formula	case	method	result
N2H4 on EtCp-precovered Ru(10-15) (1.8 EtCp/nm²)	simulation cell of 1.69 nm² in the surface plane	rev-vdW-DF2	minimum adsorbate–surface N–Ru distance 2.23 angstrom; largest N-H bond length inside the adsorbate 1.04 angstrom; N–N bond length in the adsorbate 1.46 angstrom
Al/Ru-terminated RuAl(110) with adsorbed NH2	-	rev-vdW-DF2	minimum adsorbate–surface N–Ru distance 2.10 angstrom; N–H bond length in the adsorbate 1.02 angstrom